| formula | case | theory | remark | result |
|---|---|---|---|---|
| a free-standing (010) film of 6 cation layers cut from polar orthorhombic (Pca21) HfO2 | polar axis c, at -3% biaxial strain, bare | r2SCAN+rVV10 | not checked against measurements | cation layer 1 effective coordination number (layers numbered from the surface, mean of top and bottom) 5.0; cation layer 2 effective coordination number (layers numbered from the surface, mean of top and bottom) 6.0; cation layer 3 effective coordination number (layers numbered from the surface, mean of top and bottom) 6.9 |
| reaction V(SH)(g) → V(g) + SH(g) | - | CCSD(T)//ωB97X-D3(BJ) | not checked against measurements; a ground state's spin is unsure | ΔE_diss(0 K) 3.05 eV |
| aqueous conversion of [Fe(C2H4NO2)2(H2O)2]⁺ (octahedral, sextet, ligand bound by 2 amine N and 2 carboxyl O) to [Fe(C2H4NO2)(C2H5NO2)(OH)(H2O)3]⁺ (octahedral, sextet, ligand bound by 1 amine N and 1 carboxyl O, protonated at amine N) | balanced by liquid water; ligand, in any protonation state: glycinate | PBE0-D3(BJ)/SMD//B3LYP-D4 with no outer waters | not checked against measurements | ΔG°(25 °C) 29.7 kJ/mol |
| amorphous AlOF | top Al atom (originally bonded to 4 F and 2 O) carrying 1 Cl (the surface has 1 F fewer), in a rebuilt form of the surface, 1.39 nm² cell | r2SCAN+rVV10 | one site of one small amorphous model | QTAIM charge of the Al atom 2.60 e; Δz(Al), outward positive 0.01 angstrom; shortest Al-surface bond distance, d_min 1.83 angstrom; number of unbroken bonds between the Al atom and the surface 5 |